Calculated properties

We ran HSEsol on the (0001) surface of VSn2 [P6422] (9.7 Å film) and found that its net magnetization is 0.80 Bohr magnetons per atom.
We ran HSE12s on the (100) surface of Cs2MoOCl5 [I4mm] (7.2 Å film) and found that its net magnetization is 0.11 Bohr magnetons per atom.